First-principles data

ZnO (space group P63mc) doped with 2.6×10²¹ cm⁻³ Mo (6.25% of the Zn sublattice) (neutral dopants arranged periodically, fixed undoped r2SCAN cell, without spin-orbit interaction) was studied in TASK on r2SCAN geometries (remark: not checked against measurements; dopant states pin the Fermi level, so the carrier count is an estimate), where its mean energy of the second-lowest majority-spin Mo d level in the conduction band (above the valence band edge) equals 4.15 eV, its bottom of the second-lowest majority-spin Mo d level in the conduction band (above the valence band edge) equals 3.53 eV, its top of the second-lowest majority-spin Mo d level in the conduction band (above the valence band edge) equals 4.41 eV, its filling of the second-lowest majority-spin Mo d level in the conduction band equals 1 % and its share on Mo of the second-lowest majority-spin Mo d level in the conduction band equals 54 %.